DFT results

CsTe [P-62m], under 0.5 GPa pressure
functional: r²SCAN
calculated energy gap: 0.86 eV

In7GaP2As6 [Pmm2], +2% biaxial strain in the (001) plane, other dimensions held
functional: HSE
calculated energy gap: 0.39 eV

CoPtNi6Si8 [Pm]
functional: LDA
calculated energy gap: 0.00 eV

V5Mo4 [P-3m1]
functional: HISS
calculated energy gap: 0.00 eV

Ti8AgPdZn2 [I4/mmm], -0.5% uniaxial strain along [001]
functional: HSE
calculated energy gap: 0.00 eV

K2Au2ZrTe4 [C222], C222 order with 100% unlike pairs
functional: B1WC
calculated energy gap: 1.73 eV

NiPtAgCuAl4 [Pmm2]
functional: GGA-PBEsol
calculated energy gap: 0.00 eV

Ti4CoZn3 [P4/mmm]
functional: HSE
calculated energy gap: 0.00 eV